Calculated properties

| Compound | Case | Method | Remark | ΔE_rxn (to separated products) [eV] |
|---|---|---|---|---|
| H/Ge(100)-(2×1) with H-Ge-Ge-H dimers | etch step (*Ge)GeBr3 → *GeBr + GeBr2(g) (GeBr2 leaving; once the site has reacted with 2 HBr), 1.28 nm² cell | r²SCAN+rVV10 | this method missed its lab check on desorption; may include the relief of strain in an etched pit | 1.09 |